Calculated properties

Calculations on Zr5HfC5 in C2/m with r²SCAN yield a volume of 14.2 Å³ per atom.
With r²SCAN, we obtain for Sr7ZrN6 in Pbcn a volume of 20.3 Å³ per atom.
Calculations on RuRb3O5 in P3121 with r²SCAN yield a volume of 19.2 Å³ per atom.
With r²SCAN, we obtain for InZn2Au6 in C2/m a volume of 17.5 Å³ per atom.